Simulation summary

We ran r²SCAN on Sc_In in InAs (neutral) and found that its nearest-neighbor Sc–As distance (4 As atoms) is 2.64 Å.